We ran ωB97X-D3(BJ) on the transition state for the gas-phase protolysis reaction Pt(CH2CHCH2)2 + CH3CH2OH → Pt(CH2CHCH2)(CH3CH2O) + CH3CHCH2 (on the singlet potential energy surface) and found that its absolute frequency of the imaginary mode is 1267 cm-1 and its Σq_Hirshfeld (atoms of reactant 1) is 0.09 e.

We ran ωB97X-D3(BJ) on the transition state for the gas-phase protolysis reaction Rh(CH2CHCH2)(CO)2 + CH3CH2OH → Rh(CH3CH2O)(CO)2 + CH3CHCH2 (on the singlet potential energy surface) and found that its absolute frequency of the imaginary mode is 1180 cm-1 and its Σq_Hirshfeld (atoms of reactant 1) is 0.07 e.

When the transition state of the gas-phase reaction MoCp2 + SiF(OH)(OSiH3)2 → MoH(OSiF(OSiH3)2)Cp2 (triplet path; second reactant: a molecular model of a silanol beside a fluoride; surface modeled: silica) is calculated with ωB97X-D3(BJ), the absolute frequency of the imaginary mode is 688 cm-1, the Σq_Hirshfeld (atoms of reactant 1) is 0.58 e and the net spin population on the first reactant fragment is 1.88.

We ran ωB97X-D3(BJ) on the transition structure for forming In(CH2)(CH3)2 and CHF3 from In(CH3)3 and CF3 by gas-phase abstraction (reaction path with spin multiplicity 2) and found that its absolute frequency of the imaginary mode is 1662 cm-1, its Σq_Hirshfeld (atoms of reactant 1) is 0.03 e and its net spin population on the first reactant fragment is 0.50.